DFT results

## amorphous In-Ga-Zn oxide (In:Ga:Zn = 1:4:1), O atom (bonded to 2 Ga and 1 Zn; to 2 Ga and 2 Zn without the defect; 3.24 Å from the defect) at interstitial H (charge -1; as a hydroxyl; nearest metals Zn at 2.7 Å, In at 2.7 Å, In at 3.1 Å, Zn at 3.2 Å and Ga at 3.3 Å)
HSE06 on r2SCAN geometries results
remark: such values missed their lab check; a learned potential made the glass; metals trap two of the electrons, and in HSE06 such forms are almost never as stable as charge +1; the sign means little, as η is near 1
¹⁷O QCC (C_Q): 5.04 MHz

## the first intermediate in the aqueous cleavage of the Si-Si bond of SiH(SiH3)2-SiH3 (a cluster model of silicon) by F⁻, 4 further explicit waters, etchant at 1 mol/L, associative path; at this point: adduct
ωB97M-V/SMD//B3LYP-D4 results
Si-Si Wiberg bond order (bond to the leaving group): 0.83
IAO charge on the central Si atom: 0.29 e
net atomic charge of the leaving Si from IAO population analysis: 0.21 e
Si-F WBO (newly formed bond): 0.22

## clean Nb(110), ordered monolayer of the carboxylic acid C7H6O2 (R-COOH → RCOO* + ½ H2, R = phenyl), grafting density 4.34 molecules/nm², 2 per simulation cell
optB88-vdW on rev-vdW-DF2 geometries results
remark: this kind of calculation missed its lab check; such changes were mostly too negative; noisy by about 0.05 eV; a carboxylate has bent over, and binds through its carbon too
work function change upon coating: -1.11 eV

## MgO (#225), defect pair of Al substituting for Mg and Sc substituting for Mg, charge +1, spin 1/2, about C2v symmetry, nucleus: O with 6 Mg at 2.07 to 2.11 Å, 4.73 Å from the atom with the most spin, mean of 2 alike
r2SCAN on HSE06 geometries results
¹⁷O C_Q: 0.24 MHz
Voronoi atomic spin population ρ: 0.003 electrons

## SiO₂(101) (α-cristobalite, OSiMe3: 2.4 nm⁻², OH: 2.4 nm⁻²), N atom (in a molecule with no bond to the surface; bonded to 2 H and N) of intact adsorbed N2H4, areal coverage of 0.61 per square nanometer
HSE06 ΔSCF on r2SCAN+rVV10 geometries results
remark: its lab check passed, but had no case like this; one of several forms of this termination
BE(N 1s) relative to E_vac of the surface prior to adsorption (single-line experimental calibration): 404.70 eV

## clean NiSi(010) surface (indexed in Pnma with b as the shortest axis), surface Ni atom (bonded to 4 Si, and to Mg of the adsorbate; level with the adsorbate-free surface's top heavy atom) beside adsorbed MgCp2 (with a ligand detached from its metal), areal coverage of 0.89 per square nanometer
r2SCAN ΔSCF on r2SCAN+rVV10 geometries results
remark: its lab check passed, but had no case like this; the thin slab distorts; the surface is metastable, as it has a lower form; partly dissociated, with a bond stretched by over 18%; at best metastable, as a reacted form is lower
E_B(Ni 2p3/2) − E_B(substrate Ni 2p3/2): -0.69 eV
Ni 2p3/2 XPS shift due to initial-state effects, measured from the substrate's own peak: -0.79 eV
final-state (screening) contribution to the Ni 2p3/2 binding energy shift from the substrate line: 0.10 eV

## hydroxylated hexagonal La₂O₃(0001) surface at a coverage of 10.0 OH nm⁻², surface O atom (bonded to 3 La, and to Zr of the adsorbate; 0.4 Å below the adsorbate-free surface's top heavy atom) beside the adsorbed product of the step O-Zr(C5H5)(NMe2)2* + H2O → O-Zr(C5H5)(NMe2)(OH)* + HNMe2 (earlier: ZrCp(NMe2)3 binds at O-H and loses NMe2 as HNMe2), areal coverage of 0.83 per square nanometer
r2SCAN+rVV10 results
remark: one of several forms of this termination; the surface is metastable, as it has a lower form; the product may have lower forms
minimum O–La bond length: 2.38 Å
maximum O–La bond length: 2.88 Å
oxygen–zirconium bond distance to the adsorbate: 1.98 Å

## bare (101̄0)-oriented AlN surface, ordered monolayer of the phosphonic acid C6H6F9O3P (R-PO(OH)2 → RPO3H* + H*, R = 1H,1H,2H,2H-perfluorohexyl, H* on a surface anion), grafting density 2.16 molecules/nm², 1 per simulation cell
rev-vdW-DF2 results
remark: this kind of calculation missed its lab check; such changes were mostly too negative; protons moved, so the layer isn't quite the equation's product
work function change upon coating (vacuum level shift, no band bending): 1.27 eV